formula  symmetry  case  theory  work function φ [eV]
Ga₂Sr₂Ge(0 1 0)  #12  8.4 Å film  HISS  3.36